Computed values

Q: What does LAK give for cubic PbSrRu2O6 in Fm-3m (in the BaSrRu2O6 lattice) (remark: doubtful: the cells may be in different spin or electronic states, so their differences needn't come from the stated change)?
A: The electronic DOS in a window of about ±0.2 eV centered on the Fermi energy is 0.274 states/eV per atom, the spin polarization ratio near the Fermi energy is -56.15 % and the maximum local spin moment is 1.791 μB.

Task: estimate the GGA-PBEsol result for ZrTiSi2 in P21/m (+3% biaxial strain in the (100) plane).
Answer: largest Zr–ligand distance in the first coordination shell 2.856 Å and out-of-plane strain ε_⊥ for the (100) orientation -1.546 %

Task: estimate the GGA-PBEsol result for trigonal cadmium metaarsenate (CdAs2O6) in P-31m (remark: without LO-TO splitting).
Answer: maximum zone-center phonon frequency (no LO-TO splitting) 723 1/cm

Task: estimate the LDA result for monoclinic ordered Ge0.25Si0.75 in Pm.
Answer: computed direct band gap 0.587 eV